First-principles data

A C atom (in C2H4O; bonded to 3 H and C) of reacted MeCHO (turned into C2H5O2 (with OH from the slab, on Si)) on α-cristobalite SiO<sub>2</sub>(101) surface with 4.9 single silanol groups per nm² (adsorbate coverage of 0.61 per nm²) was studied in HSE06 ΔSCF on r2SCAN+rVV10 geometries (remark: not checked against measurements; other products may be lower), where its core-level C 1s binding-energy shift (relative to C bonded to 3 H and C in gaseous MeCHO) equals -0.89 eV.